Simulation summary

## a-SiO2 (4.1 OH/nm²), reaction [C4H9O3P]H* + Hf(NMe2)4 → [C4H9O3P]Hf(NMe2)3* + HNMe2 (Hf(NMe2)4 = tetrakis(dimethylamido)hafnium) at a full inhibitor layer of butylphosphonic acid (bound by BuPO3H2 + OH* → PC4H10O3* + H2O; 3.4 per nm²), less one molecule per cell,, A = 1.45 nm², P = 10 Pa
transition-state theory on rev-vdW-DF2//r²SCAN+rVV10 results
remark: not checked against measurements; a chelated product may be lower; an upper limit; one patch of a glass that a learned potential made; the slab has a lower form; with estimated vibrations
Arrhenius activation energy of desorption of the gaseous product (250 °C): 0.74 eV
log10 of the rate constant of desorption of the gaseous product in s⁻¹ (250 °C): 9.7

## a-HfO2 (6.7 OH/nm²), reaction O-H* + SiMe3(NMe2) → O-SiMe3* + HNMe2 (SiMe3(NMe2) = (dimethylamino)trimethylsilane), A = 1.19 nm², P = 10 Pa
transition-state theory on r²SCAN+rVV10 results
remark: not checked against measurements; one patch of a glass that a learned potential made; other bonds change too
Arrhenius activation energy of desorption of the gaseous product (250 °C): 0.59 eV
log10 of the prefactor of desorption of the gaseous product in s⁻¹ (250 °C): 16.7
log10 of the rate constant of desorption of the gaseous product in s⁻¹ (250 °C): 11.0